Computed values

compound & space group & case & functional & remark & result \\
\hline
HfTiMoNi & - & (110) thin film, ≈9 Å thick, Ni → Pt substitution at the outermost Ni sites & mTASK & - & D(E) averaged from about 0.2 eV below to about 0.2 eV above E$_{F}$ 0.673 states/eV per atom \\
La3Pd2Au3 & Cmcm & (110) surface, 7.7 Å film & HISS & - & D(E) averaged from about 0.2 eV below to about 0.2 eV above E$_{F}$ 0.503 states/eV per atom \\
SrMgZn$_{2}$Si$_{2}$(11$\bar{2}$0) surface & P$\bar{3}$m1 & slab thickness = 8.4 Å & WC & - & D(E) averaged from about 0.2 eV below to about 0.2 eV above E$_{F}$ 0.118 states/eV per atom \\
Mg$_{3}$PtAu$_{2}$(101) surface & P4/mmm & slab thickness = 6.0 Å & HSE06 & - & D(E) averaged from about 0.2 eV below to about 0.2 eV above E$_{F}$ 0.356 states/eV per atom \\
Ca$_{2}$Fe$_{2}$Ge$_{2}$N(010) surface & C2/m & slab thickness = 7.9 Å & r²SCAN+rVV10 & - & D(E) averaged from about 0.2 eV below to about 0.2 eV above E$_{F}$ 0.687 states/eV per atom \\
CoIn(10$\bar{1}$0) surface & P6/mmm & slab thickness = 10.4 Å & GGA-PBEsol & - & D(E) averaged from about 0.2 eV below to about 0.2 eV above E$_{F}$ 1.259 states/eV per atom; highest spin moment of any atom 1.397 μB \\
Hf$_{2}$Ge(101) surface & I4/mcm & slab thickness = 8.2 Å & LDA & - & D(E) averaged from about 0.2 eV below to about 0.2 eV above E$_{F}$ 0.737 states/eV per atom \\
YPd$_{3}$Au$_{4}$(100) surface & I4/mmm & slab thickness = 4.1 Å & r²SCAN & doubtful & D(E) averaged from about 0.2 eV below to about 0.2 eV above E$_{F}$ 0.437 states/eV per atom \\
Y$_{5}$InTe$_{4}$ & - & (001) thin film, ~9 Å thick, indexed on the ordered crystal's axes, outermost In replaced by Tl & HISS & - & D(E) averaged from about 0.2 eV below to about 0.2 eV above E$_{F}$ 0.307 states/eV per atom \\
CaLaInGa(110) surface & F$\bar{4}$3m & slab thickness = 10.7 Å & HSE06 & doubtful & D(E) averaged from about 0.2 eV below to about 0.2 eV above E$_{F}$ 0.418 states/eV per atom \\
Ba$_{2}$Sr$_{7}$(10$\bar{1}$0) surface & P$\bar{3}$m1 & slab thickness = 11.6 Å & HSE06 & - & D(E) averaged from about 0.2 eV below to about 0.2 eV above E$_{F}$ 1.390 states/eV per atom \\
LaRh$_{2}$Si$_{2}$N(100) surface & I4/mmm & slab thickness = 4.0 Å & HSE12s & - & D(E) averaged from about 0.2 eV below to about 0.2 eV above E$_{F}$ 0.454 states/eV per atom \\